crystal; symmetry; functional; calculated band gap [eV]
Na2Cd3Se4; P-43m; optB88-vdW; 0.80